DFT results

LAK on r2SCAN geometries predicts that a Ga atom (bonded to 4 O; 3.66 Å from the defect) at interstitial H (charge -1; as H on metal; nearest metals In at 1.8 Å, Ga at 3.0 Å, Ga at 3.0 Å, In at 3.0 Å and Zn at 3.1 Å) in low-density a-InGaZnO4 (ρ = 4.75 g/cm³) (remark: such values missed their lab check; a learned potential made the glass; usually not the lowest form at this charge) has a quadrupole coupling C_Q of ⁷¹Ga of 19.8 MHz.
LAK on r2SCAN geometries predicts that a Ga atom (with a share of the trapped electrons; neighbours O at 1.88, 1.94, 2.04 and 2.07 Å; nearest metal Ga at 2.60 Å; 1.63 Å from the defect) at an O vacancy (charge 0; the missing O was bonded to 3 Ga; nearest metals Ga at 1.4 Å, Ga at 1.6 Å, Ga at 2.1 Å, Ga at 3.0 Å and Ga at 3.4 Å) in Ga2O3 in the amorphous phase (remark: such values missed their lab check; a learned potential made the glass) has a quadrupole coupling C_Q of ⁷¹Ga of -22.5 MHz and a field-gradient asymmetry η of 0.14.